Calculated properties

DFT-r2SCAN gives Zr6FeSb2 (P-62m) a shortest Zr–Fe bond length of 2.62 Å and a shortest Zr–Sb bond length of 3.00 Å.

r2SCAN+rVV10 predicts that Tl2PrNdS4 (thallium praseodymium neodymium sulfide) (#10) has a shortest Nd–S bond length of 2.85 Å, a shortest Pr–S bond length of 2.87 Å and a shortest Tl–S bond length of 3.23 Å.

DFT-r2SCAN gives intermetallic Cu5Au4 (#2) a shortest Cu–Au bond length of 2.59 Å and a nearest-neighbour spacing d(Cu–Cu) of 2.61 Å.

DFT-r2SCAN gives hexagonal close-packed Eu a nearest-neighbour spacing d(Eu–Eu) of 3.90 Å.

DFT-r2SCAN gives RbLaBe2F8 (R-3) a shortest Be–F bond length of 1.47 Å, a shortest La–F bond length of 2.36 Å and a shortest Rb–F bond length of 2.99 Å.

DFT-r2SCAN gives intermetallic BaPt2Zn9 (#141) a shortest Pt–Zn bond length of 2.60 Å and a shortest Ba–Zn bond length of 3.41 Å.

r2SCAN+rVV10 gives Cu2NpI6 (copper neptunium iodide) (#12) a shortest Cu–I bond length of 2.58 Å and a shortest Np–I bond length of 3.05 Å.

DFT-r2SCAN gives intermetallic CrPd2Pt9 (#123) a shortest Cr–Pt bond length of 2.73 Å, a nearest-neighbour spacing d(Pt–Pt) of 2.73 Å and a shortest Pd–Pt bond length of 2.77 Å.

DFT-r2SCAN gives GdPt2AlSi (gadolinium platinum aluminum silicide) (#129) a shortest Pt–Si bond length of 2.36 Å, a shortest Pt–Al bond length of 2.54 Å and a shortest Gd–Pt bond length of 3.17 Å.

DFT-r2SCAN predicts that RbBa(NH2)3 (C2/c) has a shortest N–H bond length of 1.02 Å, a shortest Ba–N bond length of 2.79 Å and a shortest Rb–N bond length of 3.03 Å.

DFT-r2SCAN predicts that RbH3 (rubidium hydride) (#160) has a nearest-neighbour spacing d(H–H) of 0.76 Å and a shortest Rb–H bond length of 2.88 Å.

DFT-r2SCAN gives SrSc4Mg5 (P4/mmm) a shortest Sc–Mg bond length of 3.13 Å and a shortest Sr–Mg bond length of 3.59 Å.